Simulation summary

| formula | symmetry | case | functional | remark | result |
|---|---|---|---|---|---|
| VCo3Ni4 | I4/mmm | (100) surface, 5.2 Å film | PBEsol | doubtful | electronic DOS in a window of about ±0.2 eV centered on the Fermi energy 1.389 states/eV per atom; spin polarization near E_F -55.76 %; maximum local spin moment 1.897 μ_B |
| cubic TiTaCr4 | F-43m, cubic | V_Cr (q = 0) center, 24-atom host supercell | optPBE-vdW | - | electronic DOS in a window of about ±0.4 eV centered on the Fermi energy 0.898 states/eV per atom |
| Au3InSnBi | R3 | neutral H interstitial, 24-atom cell, from the pure elements | r2SCAN | doubtful: it includes the strain energy of another functional's geometry | energy of formation 0.80 eV |
| La2Ga2Te2SeS | Pm | - | PET-MAD-S 1.6+D3(BJ) (machine-learned potential) | - | Hill-averaged shear modulus G_H 26.14 GPa; aggregate Young's modulus Y (VRH) 66.64 GPa; highest phonon frequency at q = 0 for the cell used in the calculation 209.2 cm⁻¹; alloy formation enthalpy from the Pm parent compounds LaGaTeSe and LaGaTeS 2.067 meV per atom; ν_H 0.275; isotropic aggregate V_P 3.725 km s⁻¹ |
| cubic cesium silver iron chloride | Fm-3m, cubic | V_Cl (q = 0) center, 40-atom host supercell | r²SCAN+rVV10 | not the ground state; doubtful: the run may have ended in a false, metastable or unconverged electronic or spin state | maximum local spin moment 3.995 μ_B |
| trigonal LiSrCrF6 | P312, trigonal | - | mBJ | - | maximum local spin moment 2.751 μ_B |
| HfTe | P-6m2 | (11-20) surface, 7.4 Å film | r²SCAN+SOC | - | valence band maximum below the vacuum level 3.66 eV |
| tetragonal Pt10PbGeP2 | I4/mmm, tetragonal | - | LDA | doubtful: it includes the strain energy of another functional's geometry | formation enthalpy -0.27 eV atom⁻¹ |